[DFT-r2SCAN] O6 Sc3 Y1 (space group P2_1/m), temperature: 300, carriers: electrons, doping: 19: ratio of the best axis's peak power factor with electrons at 300 K by AMSET to the worst axis's at that doping = 2.1, peak figure of merit with electrons at 300 K for an assumed lattice = 0.18, electrons' deformation potential = 2.4 eV, electronic permittivity, as AMSET was given it = 4.5, static permittivity, as AMSET was given it = 19.8, polar phonon's effective energy = 78 meV
[DFT-r2SCAN] O8 Pb2 Ti3 (space group C2/m), temperature: 300, carriers: electrons, doping: 19: ratio of the best axis's peak power factor with electrons at 300 K by AMSET to the worst axis's at that doping = 4.4, peak figure of merit with electrons at 300 K for an assumed lattice = 0.13, electrons' deformation potential = 0.9 eV, electronic permittivity, as AMSET was given it = 5.7
[DFT-r2SCAN] AgCd2AlTe4 (space group I-42m), temperature: 300, carriers: electrons, doping: 19: ratio of the best axis's peak power factor with electrons at 300 K by AMSET to the worst axis's at that doping = 1.0, peak figure of merit with electrons at 300 K for an assumed lattice = 0.17, electrons' deformation potential = 5.5 eV, electronic permittivity, as AMSET was given it = 7.5, static permittivity, as AMSET was given it = 10.3, polar phonon's effective energy = 20 meV
[DFT-r2SCAN] inverse spinel Zn2SnO4 (space group Imma), temperature: 300, carriers: electrons, doping: 19: ratio of the best axis's peak power factor with electrons at 300 K by AMSET to the worst axis's at that doping = 1.1, peak figure of merit with electrons at 300 K for an assumed lattice = 0.09, electrons' deformation potential = 5.8 eV, electronic permittivity, as AMSET was given it = 4.1, static permittivity, as AMSET was given it = 10.9, polar phonon's effective energy = 64 meV